Relaxed structures from a DFT study of Fe on Ge's site at the 90° Shockley partial in Ge (Fd-3m)

They can include metastable forms and reference structures, such as a clean host or a free molecule. Learned potentials proposed many of the starting structures, and made any amorphous part.

The defect in the dipole's cell (FeGe575, charge +2, net moment 4 μB), relaxed in r2SCAN:
576
Lattice="19.6782 -19.7375 0.0104 21.9969 19.7375 -0.0297 0 0 16.0607" pbc="T T T"
Ge 20.492 -16.854 0.011
Ge 22.778 -16.018 0.011
Ge 15.711 -13.584 0.006
Ge 22.686 -13.555 0.007
Ge 18.032 -12.749 0.008
Ge 24.968 -12.691 0.005
Ge 11.005 -10.302 0.014
Ge 18.011 -10.277 0.007
Ge 24.947 -10.243 0.002
Ge 20.334 -9.455 0.004
Ge 20.376 -6.988 0.007
Ge 27.28 -6.98 -0.004
Ge 15.731 -6.164 0.001
Ge 22.702 -6.162 0.001
Ge 29.589 -6.178 0.018
Ge 8.617 -6.143 0.008
Ge 36.331 -3.813 -0.012
Ge 15.838 -3.692 0.003
Ge 22.821 -3.697 0.004
Ge 29.648 -3.727 0.032
Ge 3.833 -2.875 0.019
Ge 18.211 -2.882 0.001
Ge 25.155 -2.869 -0.006
Ge 18.532 -0.428 0.01
Ge 1.122 0.414 0.026
Ge 20.867 0.413 -0.011
Ge 35.476 2.789 -0.015
Ge 7.669 2.92 -0.005
Ge 21.157 2.869 0.002
Ge 14.358 3.017 0.017
Ge 30.594 3.603 0.029
Ge 23.501 3.701 -0.001
Ge 37.788 3.683 -0.016
Ge 16.661 3.76 0.003
Ge 30.637 6.103 0.021
Ge 16.723 6.199 0.007
Ge 23.614 6.166 0
Ge 32.986 6.927 -0.011
Ge 19.029 7 -0.001
Ge 25.953 6.978 0.002
Ge 25.986 9.449 -0.002
Ge 12.157 9.46 -0.014
Ge 19.053 9.45 0.002
Ge 14.459 10.252 0.02
Ge 21.356 10.278 -0.007
Ge 28.318 10.266 0.008
Ge 21.321 12.739 -0.009
Ge 28.294 12.744 -0.005
Ge 16.727 13.492 -0.014
Ge 23.626 13.564 -0.012
Ge 23.524 16.028 -0.015
Ge 18.896 16.835 -0.022
Ge 31.945 -2.914 0.143
Ge 3.488 -0.411 0.08
Ge 7.95 0.45 0.072
Ge 14.434 12.687 0.052
Ge 13.929 0.639 0.276
Ge 32.568 -0.56 0.717
Ge 11.606 0.647 1.306
Ge 34.833 -0.646 1.78
Ge 11.04 3 1.842
Ge 12.201 -6.086 1.942
Ge 12.238 -3.58 1.875
Ge 24.353 0.408 1.941
Ge 8.713 7.069 1.938
Ge 17.021 -16.859 2.011
Ge 19.321 -16.022 2.017
Ge 19.218 -13.56 2.013
Ge 26.118 -13.522 1.997
Ge 14.492 -12.803 2.014
Ge 21.524 -12.736 2.011
Ge 14.496 -10.304 2.008
Ge 21.495 -10.273 2.009
Ge 28.376 -10.244 1.982
Ge 16.834 -9.468 2.016
Ge 30.691 -9.49 2.002
Ge 9.839 -9.438 2.024
Ge 23.8 -9.439 2.01
Ge 30.689 -7.069 2.01
Ge 16.875 -6.986 2.02
Ge 23.837 -6.983 2.01
Ge 9.847 -6.927 2.011
Ge 19.22 -6.172 2.015
Ge 26.147 -6.164 2.002
Ge 5.037 -3.684 2.033
Ge 19.336 -3.702 2.021
Ge 26.249 -3.709 2.007
Ge 35.238 -3.037 2.021
Ge 21.686 -2.876 2.007
Ge 28.56 -2.903 2.04
Ge 7.36 -2.826 2.042
Ge 14.682 -2.819 1.988
Ge 21.981 -0.418 1.992
Ge 28.833 -0.441 1.972
Ge 17.497 0.418 2.04
Ge 39.336 0.411 1.964
Ge 4.257 2.89 2.012
Ge 17.721 2.877 2.016
Ge 24.656 2.865 2
Ge 34.15 3.517 1.992
Ge 20.041 3.699 2.01
Ge 27.041 3.654 1.998
Ge 6.505 3.77 1.979
Ge 13.271 3.895 1.997
Ge 34.149 6.042 1.99
Ge 27.125 6.136 2.001
Ge 20.15 6.159 2.008
Ge 13.297 6.302 2.011
Ge 29.483 6.934 2.042
Ge 15.608 7.031 2.013
Ge 22.468 6.991 2.005
Ge 29.506 9.436 2.016
Ge 15.613 9.46 2.024
Ge 22.506 9.457 2.005
Ge 17.909 10.271 2.009
Ge 24.825 10.282 2.002
Ge 17.872 12.716 2.008
Ge 24.801 12.751 2
Ge 20.158 13.554 1.998
Ge 27.121 13.583 2.002
Ge 20.051 16.01 1.988
Ge 22.333 16.849 1.988
Ge 21.995 19.312 1.988
Ge 32.974 -6.266 2.09
Ge 15.182 -0.387 2.087
Ge 4.666 0.436 2.085
Ge 31.69 2.759 2.1
Ge 32.959 -3.835 2.151
Ge 7.08 -0.354 2.196
Ge 31.128 0.337 2.447
Ge 11.744 -0.358 3.609
Ge 35.791 0.356 3.85
Ge 11.135 -2.767 3.91
Ge 38.188 -0.438 3.943
Ge 27.677 0.384 3.945
Ge 9.886 3.853 3.862
Ge 9.868 6.278 3.922
Ge 20.496 -16.849 4.026
Ge 22.781 -16.013 4.028
Ge 15.717 -13.584 4.017
Ge 22.679 -13.558 4.02
Ge 18.037 -12.753 4.02
Ge 24.97 -12.729 4.015
Ge 11.005 -10.305 4.026
Ge 18.015 -10.283 4.019
Ge 24.934 -10.281 4.014
Ge 20.337 -9.462 4.017
Ge 27.229 -9.464 3.997
Ge 13.333 -9.432 4.007
Ge 20.377 -6.996 4.018
Ge 27.236 -7.035 4.01
Ge 13.353 -6.927 3.985
Ge 29.547 -6.301 4.012
Ge 22.697 -6.166 4.015
Ge 8.687 -6.055 4.03
Ge 15.715 -6.134 4.025
Ge 29.575 -3.894 4.026
Ge 36.345 -3.787 4.049
Ge 15.795 -3.651 4.035
Ge 22.81 -3.705 4.014
Ge 8.674 -3.532 4.023
Ge 3.805 -2.883 4.028
Ge 18.189 -2.867 4.029
Ge 25.131 -2.882 4.008
Ge 3.465 -0.418 4.031
Ge 25.364 -0.422 3.99
Ge 1.133 0.422 4.003
Ge 20.88 0.411 4.035
Ge 28.164 2.819 4.039
Ge 35.476 2.824 3.974
Ge 14.293 2.906 3.982
Ge 21.167 2.87 4.017
Ge 7.617 3.019 4.013
Ge 16.606 3.705 4.017
Ge 23.51 3.698 4.006
Ge 37.799 3.683 3.984
Ge 16.701 6.161 4.019
Ge 23.624 6.169 4.009
Ge 32.994 6.923 4.007
Ge 19.011 6.975 4.013
Ge 25.965 6.986 4.004
Ge 12.159 7.07 4.015
Ge 19.043 9.43 4.011
Ge 12.153 9.49 4.021
Ge 26.005 9.467 4.006
Ge 14.467 10.246 4.035
Ge 21.345 10.268 4.011
Ge 28.341 10.304 4.013
Ge 21.312 12.73 4.006
Ge 28.341 12.8 4.005
Ge 16.73 13.51 4.028
Ge 23.615 13.556 4.003
Ge 23.505 16.017 3.996
Ge 18.908 16.844 3.999
Ge 18.509 -0.412 4.088
Ge 14.039 0.443 4.067
Ge 30.604 3.581 4.139
Ge 30.64 6.086 4.077
Ge 14.451 12.672 4.066
Ge 31.805 -2.998 4.179
Ge 8.045 0.63 4.299
Ge 31.235 -0.651 4.74
Ge 10.357 0.637 5.34
Ge 28.919 -0.639 5.766
Ge 39.358 0.411 5.945
Ge 10.919 2.98 5.871
Ge 17.005 -16.863 6.029
Ge 19.311 -16.03 6.034
Ge 19.212 -13.566 6.032
Ge 26.115 -13.509 6.038
Ge 14.546 -12.744 6.025
Ge 21.518 -12.745 6.03
Ge 14.523 -10.264 6.013
Ge 21.485 -10.283 6.029
Ge 28.382 -10.257 6.001
Ge 23.79 -9.459 6.021
Ge 30.684 -9.461 6.035
Ge 9.839 -9.443 6.035
Ge 16.855 -9.45 6.024
Ge 16.891 -6.978 6.023
Ge 23.816 -7.007 6.025
Ge 30.681 -7.039 6.043
Ge 9.848 -6.937 6.033
Ge 19.232 -6.169 6.024
Ge 26.122 -6.204 6.017
Ge 12.196 -6.092 6.009
Ge 26.187 -3.765 6.022
Ge 5.018 -3.702 6.027
Ge 19.349 -3.705 6.026
Ge 12.226 -3.589 5.985
Ge 28.488 -3.019 6.008
Ge 21.696 -2.875 6.023
Ge 35.178 -2.926 6.025
Ge 7.323 -2.819 6.019
Ge 34.906 -0.455 5.955
Ge 21.995 -0.42 6.037
Ge 24.327 0.423 6.017
Ge 4.26 2.902 6.027
Ge 17.706 2.87 6.03
Ge 24.637 2.879 6.024
Ge 13.23 3.74 5.998
Ge 20.036 3.69 6.02
Ge 27.005 3.691 6.019
Ge 34.309 3.665 6.021
Ge 6.515 3.791 6.042
Ge 34.223 6.142 6.011
Ge 13.265 6.186 6.008
Ge 20.147 6.155 6.021
Ge 27.11 6.162 6.021
Ge 8.727 7.046 5.957
Ge 15.574 6.984 6.025
Ge 22.468 6.982 6.016
Ge 29.462 6.972 6.047
Ge 15.597 9.426 6.039
Ge 22.504 9.449 6.016
Ge 29.498 9.46 6.027
Ge 17.902 10.236 6.02
Ge 24.824 10.27 6.013
Ge 17.879 12.679 6.017
Ge 24.794 12.74 6.009
Ge 20.158 13.551 6.013
Ge 27.112 13.569 6.01
Ge 20.065 16.013 6.007
Ge 22.347 16.851 6.007
Ge 22.038 19.321 5.985
Ge 32.984 -6.27 6.08
Ge 32.959 -3.848 6.132
Ge 14.639 -2.818 6.068
Ge 6.798 -0.381 6.128
Ge 4.491 0.431 6.067
Ge 17.33 0.423 6.1
Ge 31.985 2.805 6.13
Ge 14.902 -0.35 6.206
Ge 32.63 0.394 6.421
Ge 10.227 -0.39 7.62
Ge 10.858 -2.803 7.917
Ge 27.948 0.355 7.858
Ge 36.039 0.378 7.933
Ge 9.887 3.84 7.912
Ge 20.491 -16.853 8.045
Ge 22.777 -16.019 8.044
Ge 15.724 -13.566 8.04
Ge 22.684 -13.557 8.039
Ge 18.043 -12.74 8.042
Ge 24.966 -12.694 8.036
Ge 11.008 -10.296 8.045
Ge 18.015 -10.27 8.039
Ge 24.943 -10.247 8.033
Ge 13.344 -9.456 8.023
Ge 20.337 -9.452 8.036
Ge 27.246 -9.432 8.008
Ge 13.38 -6.967 8.001
Ge 20.375 -6.985 8.039
Ge 27.272 -6.989 8.025
Ge 15.734 -6.161 8.033
Ge 22.7 -6.163 8.034
Ge 29.58 -6.19 8.045
Ge 8.618 -6.142 8.038
Ge 36.333 -3.803 8.002
Ge 8.533 -3.665 8.028
Ge 15.84 -3.69 8.036
Ge 22.814 -3.697 8.038
Ge 18.214 -2.881 8.035
Ge 25.145 -2.873 8.027
Ge 18.537 -0.427 8.047
Ge 25.53 -0.426 7.965
Ge 38.341 -0.437 7.983
Ge 20.875 0.412 8.03
Ge 28.206 2.824 7.987
Ge 35.513 2.817 8.033
Ge 7.668 2.92 8.025
Ge 21.156 2.869 8.034
Ge 14.358 3.017 8.047
Ge 23.498 3.701 8.03
Ge 37.816 3.702 8.024
Ge 16.66 3.761 8.033
Ge 30.646 6.1 8.037
Ge 16.723 6.199 8.036
Ge 23.612 6.166 8.03
Ge 9.861 6.263 7.967
Ge 32.996 6.936 8.018
Ge 12.161 7.037 8.01
Ge 19.03 6.997 8.029
Ge 25.95 6.98 8.028
Ge 19.055 9.447 8.031
Ge 12.158 9.459 8.017
Ge 25.985 9.452 8.026
Ge 14.463 10.245 8.047
Ge 21.356 10.278 8.024
Ge 28.316 10.272 8.033
Ge 21.322 12.74 8.021
Ge 28.293 12.749 8.023
Ge 16.73 13.498 8.011
Ge 23.627 13.565 8.02
Ge 23.527 16.029 8.018
Ge 18.903 16.831 8.009
Ge 29.619 -3.743 8.053
Ge 3.834 -2.874 8.052
Ge 3.487 -0.409 8.116
Ge 1.121 0.414 8.067
Ge 7.948 0.45 8.102
Ge 30.615 3.599 8.057
Ge 14.442 12.677 8.074
Ge 31.932 -2.991 8.173
Ge 13.929 0.638 8.306
Ge 32.51 -0.648 8.678
Ge 11.606 0.646 9.335
Ge 34.799 -0.643 9.76
Ge 12.238 -3.58 9.907
Ge 11.04 2.999 9.872
Ge 19.219 -13.56 10.048
Ge 26.118 -13.522 10.029
Ge 14.495 -12.799 10.047
Ge 21.524 -12.735 10.045
Ge 14.498 -10.301 10.04
Ge 21.496 -10.273 10.042
Ge 28.375 -10.245 10.013
Ge 16.836 -9.466 10.049
Ge 30.689 -9.491 10.033
Ge 23.801 -9.438 10.042
Ge 30.687 -7.069 10.04
Ge 23.838 -6.982 10.042
Ge 9.848 -6.926 10.042
Ge 19.222 -6.171 10.048
Ge 26.148 -6.164 10.033
Ge 12.201 -6.085 9.974
Ge 26.25 -3.708 10.037
Ge 35.234 -3.033 10.026
Ge 21.689 -2.874 10.045
Ge 14.682 -2.819 10.02
Ge 21.998 -0.417 10.035
Ge 28.822 -0.441 9.992
Ge 24.379 0.407 9.99
Ge 39.342 0.411 10.028
Ge 4.258 2.89 10.045
Ge 17.72 2.878 10.047
Ge 24.66 2.866 10.025
Ge 34.163 3.525 10.031
Ge 20.041 3.699 10.042
Ge 27.043 3.657 10.014
Ge 6.506 3.77 10.011
Ge 13.271 3.895 10.027
Ge 34.152 6.048 10.022
Ge 27.125 6.139 10.024
Ge 20.15 6.159 10.039
Ge 13.297 6.301 10.041
Ge 15.609 7.03 10.044
Ge 22.468 6.991 10.036
Ge 8.713 7.068 9.969
Ge 29.504 9.444 10.037
Ge 22.506 9.457 10.035
Ge 17.91 10.268 10.035
Ge 24.826 10.281 10.032
Ge 17.873 12.713 10.031
Ge 24.801 12.751 10.031
Ge 20.159 13.552 10.029
Ge 27.121 13.583 10.033
Ge 20.053 16.007 10.02
Ge 22.334 16.847 10.023
Ge 22 19.311 10.037
Ge 17.025 -16.861 10.054
Ge 19.324 -16.021 10.055
Ge 9.84 -9.436 10.054
Ge 16.877 -6.984 10.053
Ge 32.982 -6.299 10.118
Ge 5.037 -3.684 10.065
Ge 19.338 -3.7 10.056
Ge 28.563 -2.902 10.068
Ge 7.361 -2.826 10.073
Ge 15.182 -0.387 10.119
Ge 4.669 0.436 10.119
Ge 17.496 0.419 10.073
Ge 31.699 2.786 10.134
Ge 29.481 6.945 10.051
Ge 15.614 9.458 10.054
Ge 32.975 -3.88 10.168
Ge 7.082 -0.354 10.227
Ge 31.12 0.37 10.369
Ge 11.743 -0.358 11.639
Ge 11.134 -2.767 11.941
Ge 35.691 0.31 11.907
Ge 9.886 3.852 11.893
Ge 24.973 -12.723 12.046
Ge 24.94 -10.273 12.045
Ge 20.335 -9.463 12.049
Ge 27.236 -9.453 12.028
Ge 13.331 -9.434 12.038
Ge 27.25 -7.017 12.04
Ge 13.352 -6.928 12.017
Ge 29.562 -6.276 12.044
Ge 22.702 -6.163 12.048
Ge 22.821 -3.702 12.049
Ge 25.148 -2.876 12.044
Ge 25.422 -0.421 12.038
Ge 38.136 -0.448 11.98
Ge 1.143 0.423 12.042
Ge 27.759 0.392 12.012
Ge 35.449 2.79 12.023
Ge 14.293 2.906 12.013
Ge 21.17 2.87 12.047
Ge 7.618 3.019 12.044
Ge 16.606 3.707 12.048
Ge 23.515 3.698 12.034
Ge 37.776 3.664 12.02
Ge 23.626 6.169 12.039
Ge 9.868 6.277 11.953
Ge 32.989 6.92 12.038
Ge 19.011 6.977 12.043
Ge 25.968 6.985 12.032
Ge 12.158 7.069 12.045
Ge 19.042 9.431 12.042
Ge 26.005 9.466 12.035
Ge 21.345 10.267 12.042
Ge 28.342 10.301 12.042
Ge 21.312 12.728 12.038
Ge 28.342 12.797 12.035
Ge 16.727 13.501 12.048
Ge 23.615 13.553 12.035
Ge 23.505 16.014 12.029
Ge 18.903 16.842 12.027
Ge 20.501 -16.849 12.06
Ge 22.784 -16.01 12.061
Ge 15.705 -13.6 12.051
Ge 22.683 -13.554 12.052
Ge 18.028 -12.761 12.053
Ge 11.005 -10.306 12.058
Ge 18.012 -10.29 12.051
Ge 20.38 -6.996 12.05
Ge 8.687 -6.056 12.061
Ge 15.714 -6.135 12.057
Ge 29.604 -3.857 12.06
Ge 36.344 -3.797 12.056
Ge 15.794 -3.652 12.067
Ge 8.674 -3.533 12.054
Ge 3.805 -2.885 12.061
Ge 18.188 -2.866 12.061
Ge 3.471 -0.42 12.066
Ge 18.51 -0.411 12.12
Ge 14.037 0.444 12.097
Ge 20.883 0.412 12.068
Ge 28.162 2.842 12.058
Ge 30.572 3.631 12.149
Ge 30.628 6.119 12.088
Ge 16.7 6.162 12.051
Ge 12.151 9.489 12.051
Ge 14.467 10.239 12.069
Ge 14.45 12.662 12.102
Ge 31.856 -2.996 12.181
Ge 8.047 0.63 12.33
Ge 31.491 -0.576 12.643
Ge 10.359 0.637 13.371
Ge 29.092 -0.581 13.831
Ge 10.92 2.98 13.902
Ge 14.507 -10.289 14.043
Ge 28.381 -10.256 14.031
Ge 26.144 -6.178 14.048
Ge 12.194 -6.094 14.04
Ge 12.225 -3.59 14.015
Ge 28.547 -2.963 14.048
Ge 7.324 -2.82 14.05
Ge 34.698 -0.566 13.984
Ge 24.343 0.421 14.047
Ge 39.339 0.402 13.965
Ge 34.206 3.572 14.048
Ge 13.231 3.74 14.029
Ge 20.038 3.692 14.05
Ge 34.182 6.083 14.044
Ge 13.265 6.187 14.038
Ge 8.727 7.047 13.987
Ge 22.47 6.982 14.046
Ge 22.505 9.448 14.047
Ge 24.826 10.268 14.044
Ge 17.875 12.682 14.046
Ge 24.795 12.737 14.04
Ge 20.155 13.549 14.043
Ge 27.113 13.565 14.041
Ge 20.057 16.01 14.038
Ge 22.34 16.849 14.037
Ge 22.028 19.318 14.01
Ge 16.998 -16.871 14.058
Ge 19.305 -16.033 14.064
Ge 19.211 -13.568 14.062
Ge 26.116 -13.508 14.068
Ge 14.513 -12.78 14.055
Ge 21.518 -12.742 14.06
Ge 21.491 -10.278 14.059
Ge 16.843 -9.465 14.055
Ge 30.681 -9.462 14.065
Ge 9.838 -9.445 14.067
Ge 23.797 -9.448 14.051
Ge 16.885 -6.989 14.053
Ge 23.833 -6.992 14.056
Ge 30.678 -7.039 14.075
Ge 9.846 -6.939 14.064
Ge 32.975 -6.272 14.113
Ge 19.229 -6.175 14.054
Ge 5.019 -3.705 14.058
Ge 19.349 -3.709 14.056
Ge 26.233 -3.731 14.054
Ge 35.192 -2.977 14.05
Ge 21.697 -2.876 14.054
Ge 14.637 -2.818 14.098
Ge 22.005 -0.421 14.066
Ge 4.498 0.432 14.098
Ge 17.325 0.424 14.128
Ge 31.811 2.711 14.115
Ge 4.263 2.902 14.058
Ge 17.707 2.871 14.06
Ge 24.64 2.878 14.054
Ge 27.006 3.693 14.052
Ge 6.517 3.792 14.073
Ge 20.148 6.157 14.052
Ge 27.11 6.163 14.052
Ge 15.574 6.985 14.059
Ge 29.462 6.971 14.081
Ge 15.596 9.426 14.075
Ge 29.497 9.458 14.059
Ge 17.9 10.238 14.05
Ge 32.955 -3.848 14.174
Ge 6.802 -0.382 14.159
Ge 14.899 -0.35 14.235
Fe 32.523 0.424 14.542
Ge 10.228 -0.39 15.651
Ge 10.858 -2.803 15.947
Ge 35.951 0.34 15.918
Ge 27.977 0.362 15.897
Ge 9.888 3.841 15.942
Ge 27.25 -9.425 16.038
Ge 13.378 -6.971 16.03
Ge 25.546 -0.424 15.995
Ge 38.291 -0.439 15.986
Ge 28.196 2.832 16.03
Ge 9.861 6.264 15.997
Ge 12.161 7.037 16.039
Ge 13.34 -9.461 16.053
Ge 8.533 -3.666 16.059
